Computed values

[DFT-r2SCAN] LaTlSeTe [R3m]: mh* (harmonic average over directions) = 0.327 m0, G_Hill = 17.94 GPa, VRH Young's modulus = 45.45 GPa, elastic stiffness coefficient c11 = 60.74 GPa, elastic stiffness coefficient c12 = 19.38 GPa
[optB88-vdW] SnFI [Pnma]: mh* (harmonic average over directions) = 1.109 m0
[DFT-r2SCAN] Be2Cd3SSe4 [I-4m2], +3% (001) biaxial strain, out-of-plane dimension fixed: mh* (harmonic average over directions) = 0.359 m0, total energy per atom referenced to zero strain = 15.06 meV per atom, mean in-plane stress σ∥ (positive = tensile) = 3.470 GPa
[optB86b-vdW] C18H16O4S2 [P21/c], at 4 GPa: mh* (harmonic average over directions) = 2.054 m0
[vdW-DF2] Ba2In2O5 [C2/m] (remark: doubtful): mh* (harmonic average over directions) = 1.170 m0
[GLLB-SC] CdSiN2 [I-42d]: mh* (harmonic average over directions) = 1.138 m0
[rVV10] C3H6N10O3 [P1], at 8 GPa: mh* (harmonic average over directions) = 1.817 m0
[DFT (LDA)] Ge4SeTe3 [Cm]: mh* (harmonic average over directions) = 0.232 m0
[r²SCAN+rVV10] SrZn7O8 [P3m1]: mh* (harmonic average over directions) = 0.785 m0
[DFT-PBEsol] SnSeO5 [C2/c] (remark: doubtful): mh* (harmonic average over directions) = 2.799 m0
[rVV10] C8H10BrNO [P-1] (remark: doubtful): mh* (harmonic average over directions) = 6.004 m0
[TASK] Ge2CdS2Te [P-3m1]: mh* (harmonic average over directions) = 0.876 m0
[DFT-PBEsol] TlLiHgTe2 [I-4m2]: mh* (harmonic average over directions) = 0.274 m0, G_Hill = 7.61 GPa, VRH Young's modulus = 21.01 GPa, elastic stiffness coefficient c11 = 51.47 GPa, elastic stiffness coefficient c12 = 13.84 GPa
[vdW-DF2] LaFCl2 [R3m], +1.5% uniaxial strain along [1-100]: mh* (harmonic average over directions) = 1.173 m0, total energy per atom referenced to zero strain = 1.090 meV per atom, σ_uniaxial (tensile > 0) = 0.986 GPa
[DFT-PBEsol] Mg4SSe3 [Amm2]: mh* (harmonic average over directions) = 0.535 m0
[DFT-r2SCAN] RbLiMoO4 [P31c], +1% (0001) biaxial strain, out-of-plane dimension fixed (remark: doubtful): mh* (harmonic average over directions) = 3.808 m0